Y2RuZnC [P4/mmm] (ε_biax = +2% in the (100) plane) was studied in DFT-PBEsol, where its cell volume per atom equals 19 A^3/atom.

Within DFT-PBEsol, Au5Al3 [Cmmm] is found to have a DOS within ~0.2 eV of E_F of 0.248 states/eV per atom.

Cs2NiRhS4 [P2/c] (-2% [010] uniaxial strain) was studied in r2SCAN+rVV10, where its magnetic moment equals 0.1 μB/atom.

Within DFT-HSE06, Na2CdSnSSe3 [Cm] is found to have a theoretical direct gap E_g,dir of 2.035 eV.

Within HSE06+D3, La2Y2O4I3Br [I4mm] is found to have a theoretical direct gap E_g,dir of 4.762 eV.

Mg3Al2S6 [R3] was studied in DFT-PBEsol, where its direction-averaged hole mass m_h (harmonic mean) equals 1.888 mₑ, its polycrystalline shear modulus in the Voigt-Reuss-Hill approximation equals 17.74 GPa, its E_VRH equals 46.35 GPa, its elastic stiffness c11 equals 61.09 GPa and its elastic stiffness c12 equals 26.73 GPa.

Within PET-OMat-S (machine-learned potential), GaCu2Ag [P4/mmm] is found to have a ΔE_f of 0.0 eV/atom.

Within MACE-MPA-0 (machine-learned potential), HfNi4Zn2Ge [P4/mmm] (remark: doubtful: it relaxed to a cell whose proportions differ from the given one's by over 8%) is found to have a ΔE_f of -0.3 eV/atom.

Within DFT-r2SCAN, Ba2InSbP [P2_1/m] (at p = 1 GPa) is found to have a lattice constant a of 8.162 Å, a b-axis lattice constant of 4.569 Å, a c lattice constant of 10.06 Å, a theoretical density of 5.118 g/cm3, a nearest-neighbor distance averaged over all atoms of 2.848 Å and a shortest P–X distance (X in the first shell) of 2.505 Å.

CuNCO [Cmcm] was studied in optB86b-vdW+U, where its direction-averaged hole mass m_h (harmonic mean) equals 1.187 mₑ.

Within DFT-PBEsol, SrCa4Bi2O2 [Pmm2] is found to have a polycrystalline shear modulus in the Voigt-Reuss-Hill approximation of 31.70 GPa, an E_VRH of 79.15 GPa, a VRH Poisson's ratio of 0.248, a speed of sound (longitudinal, polycrystalline) of 4.251 km s⁻¹ and a transverse wave speed c_T in a polycrystalline solid of 2.459 km s⁻¹.

In2SSeTe [Pm] was studied in HSE06+D3(BJ), where its theoretical direct gap E_g,dir equals 0.989 eV and its direction-averaged hole mass m_h (harmonic mean) equals 0.451 mₑ.